DFT results

Formula, Space group, Case, Theory, ΔEf [eV per atom], expt.
GaAl3O6, R-3, "ordered, space group R-3, 12% unlike pairs", PBEsol, -2.81, -
Sn2Si3Ge5, R3m, -, SevenNet-l3i5 (machine-learned potential), 0.05, -
anatase-type SnO2, -, -, LDA, -1.97, "SnO2 (cassiterite, P42/mnm): formation enthalpy -580.8 kJ/mol (298.15 K)"
CsEuGa4H4, P2/m, -, PET-OMat-S (machine-learned potential), -0.24, -